Calculated properties

r2SCAN+rVV10 run on clean Rh(111) surface, HfCl4 adsorbed on a full inhibitor layer of (dimethylamino)trimethylsilane (bound by SiMe3(NMe2) → SiC5H14N* + ½ H2; 2.0 per nm²), less one molecule per cell,, A = 0.99 nm² per cell (remark: r2SCAN+rVV10's magnetism here may be an artefact) finished: shortest distance from the molecule's Cl to the surface's Rh = 2.42 Å, shortest distance from the molecule's Hf to the surface's Rh = 2.49 Å, height of the precursor's Hf above the undisturbed layer's top heavy atom = -2.5 Å, net Bader charge of the adsorbed molecule = -0.24 e